DFT results

Ca3CdO4 in R-3m, rhombohedral; DFT-r2SCAN (remark: without LO-TO splitting); highest optical phonon frequency at Γ 534 cm⁻¹
HgSi2O5 in P-1; r2SCAN0 (remark: without LO-TO splitting); highest optical phonon frequency at Γ 1215 cm⁻¹